First-principles data

Compound, Symmetry, System, Theory, Result
gallium phosphide GaP, "F-43m, cubic", "substitutional As on the Ga site at the P-core undissociated 60° dislocation, Burgers vector 1/2⟨110⟩, line along ⟨110⟩, glide plane (111), core structure: glide set, with a 5/7 ring and a single period, one defect per 15.4 Å of line", r2SCAN, "dNN(As) at the dislocation core, q = 0 2.34 Å; q_Löwdin(As) at the dislocation core, defect charge q = 0 0.27 e; distance of the lowest-energy site from the dislocation core centre, charge state 0 5.2 Å; ΔV/V (Voronoi) of its most favorable site in the clean core (q = 0) -2.2 %"
zinc oxide ZnO, "P6_3mc, hexagonal", "arsenic on the oxygen sublattice at a threading mixed dislocation with b = 1/3⟨11-23⟩, 1/3⟨11-23⟩ dislocation on (1-100), line parallel to [0001], energetically preferred core among those found, defect–defect distance along the line 10.4 Å", r2SCAN, "nearest-neighbour distance of As in the bulk, charge state +1 2.39 Å; Löwdin atomic charge on As in the bulk (q = +1) -0.88 e; m_Hirshfeld(As) in the bulk, q = +1 0.87 Bohr magnetons"